First-principles data

PBEsol on HSE06 geometries predicts that Hf on Al's site next to Mg on Al's site in wurtzite AlN (space group P63mc) (charge +1, spin 1/2, about Cs symmetry, nucleus: N with 3 Al at 1.91 Å and 1 Mg at 2.18 Å, with the most spin) has a ¹⁴N isotropic hyperfine coupling constant of 8.85 MHz, a dipolar hyperfine coupling T of ¹⁴N (A∥ = A_iso + 2T) of 18.2 MHz, a ¹⁴N NQCC of 2.83 MHz and a site spin magnetisation (Voronoi-cell integration) of 0.390 electrons.
DD-PBE0 on HSE06 geometries gives the C–vacancy complex (C(N)–V(B)) in c-BN (charge -1, spin 1/2, about Cs symmetry, nucleus: N with 4 B at 1.55 to 1.59 Å, 2.48 Å from the atom with the most spin, mean of 2 alike) a ¹⁴N isotropic hyperfine coupling constant of 4.78 MHz, a dipolar hyperfine coupling T of ¹⁴N (A∥ = A_iso + 2T) of 1.69 MHz, a ¹⁴N NQCC of 0.04 MHz and a site spin magnetisation (Voronoi-cell integration) of 0.026 electrons.
PBEsol on HSE06 geometries gives the Al–Mg complex (Al(Si)–Mg(Si)) in beta-Si3N4 (space group P63/m) (charge 0, spin 1/2, about C1 symmetry, nucleus: N with 3 Si at 1.72 to 1.74 Å, 2.75 Å from the atom with the most spin, mean of 2 alike) a ¹⁴N isotropic hyperfine coupling constant of 1.14 MHz, a dipolar hyperfine coupling T of ¹⁴N (A∥ = A_iso + 2T) of 1.46 MHz, a ¹⁴N NQCC of -2.00 MHz and a site spin magnetisation (Voronoi-cell integration) of 0.026 electrons.
r²SCAN on HSE06 geometries predicts that a Mn atom occupying a Ga lattice site in GaN (charge +1, spin 3/2, about Cs symmetry, nucleus: N with 1 Mn at 1.88 Å and 3 Ga at 2.00 to 2.01 Å, 1.88 Å from the atom with the most spin) (remark: in a test radical the isotropic part was over 25% off the all-electron value) has a ¹⁴N isotropic hyperfine coupling constant of -2.13 MHz and a dipolar hyperfine coupling T of ¹⁴N (A∥ = A_iso + 2T) of -1.74 MHz.